DFT results

## Nd<sub>3</sub>MnGaS<sub>7</sub> in P6<sub>3</sub>, #173
HSE results
remark: 4f levels left out
calculated least direct gap: 2.96 eV

## La<sub>3</sub>Mg<sub>2</sub>Sb<sub>3</sub>O<sub>14</sub> in R-3m, #166
HSE results
calculated least direct gap: 4.64 eV
calculated band gap with spin-orbit coupling: 4.57 eV
calculated least direct gap with spin-orbit coupling: 4.57 eV

## Sr<sub>12</sub>Pd<sub>6</sub>Bi in Im-3, #204
r²SCAN results
energy of formation: -0.5 eV/atom

## Sr<sub>2</sub>HgAsP in Cmc2<sub>1</sub>, #36
r2SCAN+rVV10 results
mean Bader basin volume (Sr): 20.1 Å³
mean Bader basin volume (Hg): 26.6 Å³
mean Bader basin volume (As): 35.8 Å³
mean Bader basin volume (P): 34.8 Å³

## Ba<sub>2</sub>IrGe in R3m, #160
r2SCAN+rVV10 results
shear modulus: 6.4 GPa
Young's modulus: 17.4 GPa
Poisson ratio: 0.37
density: 6.14 g/cm³
hydrostatic bulk modulus: 19.9 GPa
universal anisotropy index: 18

## FeRhPt4 in P-1
r²SCAN results
energy of formation: -0.1 eV/atom

## Cu<sub>7</sub>ZnAl<sub>4</sub> in P-1, #2
r²SCAN results
remark: metallic, and in good metals electrons carry most of the heat
bulk over shear modulus: 2.97
longitudinal sound speed: 5.43 km/s
transverse sound speed: 2.62 km/s
mean sound speed: 2.94 km/s
Debye temperature: 376 K
minimum lattice thermal conductivity: 1.1 W/(m K)

## Na2Pd3O7 in P-1
r2SCAN shifted to the HSE06 gap results
onset of direct absorption at 1 per μm: 2.82 eV
calculated onset above band gap: 0.08 eV
onset of direct absorption at 10 per μm: 3.47 eV
direct absorption at 589 nm: 0.00 per μm
efficiency of an ideal solar cell 0.5 μm thick by direct absorption: 6.6 %

## Hf4Cu2In5 in P2/m
r²SCAN results
states at the Fermi level per eV per atom of its element (Hf 5d): 0.99
states at the Fermi level per eV per atom of its element (Cu 3d): 0.20
states at the Fermi level per eV per atom of its element (In 5s): 0.032
states at the Fermi level per eV per atom of its element (In 5p): 0.22

## K2Cr2TiS6 in C2/m
r²SCAN results
band centre from the valence band top (filled shells, S 3p): -2.63 eV

## YNi<sub>2</sub>RhGa<sub>4</sub> in R-3m, #166
r²SCAN results
nearest neighbours (Ni–Ga): 2.45 Å
nearest neighbours (Rh–Ga): 2.55 Å
nearest neighbours (Y–Ga): 2.96 Å

## C<sub>6</sub>H<sub>16</sub>In<sub>2</sub>N<sub>2</sub>Se<sub>5</sub> in C2/c, #15
r2SCAN+rVV10 shifted to the HSE06 gap results
onset of direct absorption at 1 per μm: 2.92 eV
calculated onset above band gap: 0.12 eV
onset of direct absorption at 10 per μm: 4.11 eV
direct absorption at 589 nm: 0.00 per μm
efficiency of an ideal solar cell 0.5 μm thick by direct absorption: 4.7 %